Simulation summary

| Crystal | Symmetry | System | Functional | Remark | Result | expt. |
|---|---|---|---|---|---|---|
| HfPd<sub>2</sub>In | P4/mmm, tetragonal | uniaxial strain ε = +1.5% along [100] | PET-OMat-S (machine-learned potential) | - | E<sub>strain</sub> 0.853 meV/atom; stress along the uniaxial loading direction (positive for tension) 0.947 GPa | - |
| Ta<sub>3</sub>Cr<sub>2</sub>Rh | P4/mmm, tetragonal | - | r²SCAN | - | calculated E<sub>gap</sub> 0.00 eV | - |
| Cr<sub>4</sub>NiGaC<sub>2</sub> | P-6m2, hexagonal | - | r²SCAN | - | average volume per atom 10.6 A^3/atom | - |
| Rh6AgCu | C2/m | - | WC | - | average DOS within approximately ±0.2 eV of the Fermi level 1.247 states/eV per atom | - |
| BiOI | - | atomically thin sheet, +0.75% equibiaxial in-plane strain | GGA-PBEsol | - | electron band mass 0.18 m_0 | - |
| MnCoGe | P-62m | - | r²SCAN | doubtful: it relaxed to a cell whose proportions differ from the given one's by over 8% | average volume per atom 13.1 A^3/atom | - |
| Ti<sub>5</sub>Co<sub>4</sub>Al | P4/mmm, tetragonal | - | WC | - | maximum site-projected spin moment 0.560 μB | - |
| stibnite-type Bi<sub>2</sub>S<sub>3</sub> | - | +3% equibiaxial strain in (100) | HSE06+D3(BJ) | - | calculated E<sub>g</sub>^dir 2.102 eV | Bi2S3 (Pnma): smallest direct gap 1.7 eV (electrodeposited film) |
| ordered Zr<sub>0.75</sub>Ti<sub>0.25</sub>O<sub>2</sub> | P-43m, cubic | +2.4% equibiaxial strain in (001), other strain components zero | HSE | - | calculated E<sub>gap</sub> 5.06 eV | - |
| L10-ordered FeAu | - | - | GAM | doubtful | Fermi-surface average of v<sub>F</sub> 3.677 10⁵ m/s | - |
| Cs<sub>2</sub>NaCoC<sub>6</sub>N<sub>6</sub> | Fm-3m, cubic | +3.6% equibiaxial strain in (001) | HLE17 | - | calculated E<sub>gap</sub> 4.39 eV | - |
| CoAg<sub>7</sub> | I4/mmm, tetragonal | - | GGA-PBEsol | - | a-axis lattice constant 5.662 Å; cell length c 7.987 Å; mass density 10.56 g/cc; average distance from each atom to its closest neighbor 2.827 Å | - |
| NbSeS | P-3m1, trigonal | P-3m1 chemical order, 12% hetero-pairs | HSE06+D3(BJ) | - | calculated E<sub>gap</sub> 0.00 eV | - |
| CoPtPd<sub>2</sub> | I-4m2, tetragonal | - | r²SCAN | - | longitudinal wave velocity of the polycrystalline aggregate 4.612 km/s; polycrystalline shear wave velocity 2.278 km/s; Debye temperature from elastic wave velocities 314.2 K | - |
| Hf<sub>2</sub>OCl<sub>5</sub> | I4/mmm, tetragonal | +2% equibiaxial strain in (001), other strain components zero | HSE | - | calculated E<sub>gap</sub> 0.00 eV | - |
| Hf<sub>2</sub>VS<sub>6</sub> | R-3, rhombohedral | 2 GPa | vdW-DF2 | doubtful | average DOS within approximately ±0.2 eV of the Fermi level 0.502 states/eV per atom | - |
| AgH4WNS4 | I-4 | - | rev-vdW-DF2 | - | ΔH<sub>f</sub> -0.43 eV/atom | - |
| Fe<sub>5</sub>Zn<sub>4</sub>Si | P4/mmm, tetragonal | - | PET-OMat-S (machine-learned potential) | - | lowest zone-center optical phonon frequency (negative if imaginary) 64.43 cm⁻¹ | - |
| HfZr<sub>3</sub>STe<sub>7</sub> | P3m1, trigonal | 3 GPa | rev-vdW-DF2 | - | average volume per atom 26.6 A^3/atom | - |
| TaW<sub>2</sub>Ru | Fm-3m, cubic | keeping the TaW<sub>2</sub>Ag lattice | HSE | - | average DOS within approximately ±0.2 eV of the Fermi level 0.614 states/eV per atom | - |
| RbScTe<sub>2</sub> | R-3m, rhombohedral | - | GGA-PBEsol | - | a-axis lattice constant 4.257 Å; cell length c 25.06 Å; mass density 4.884 g/cc; average distance from each atom to its closest neighbor 3.089 Å | - |
| SiF<sub>4</sub> | I-43m, cubic | - | HSE06+D3 | - | mass density 2.163 g/cc; average distance from each atom to its closest neighbor 1.564 Å | density 2.18 g/cm³ |
| AsCl<sub>3</sub> | R-3, rhombohedral | - | LDA | - | calculated E<sub>gap</sub> 3.73 eV | - |
| CdSe | P63/mmc | - | HSE | - | calculated E<sub>gap</sub> 1.16 eV | CdSe (P63mc): band gap 1.73 eV (bulk) |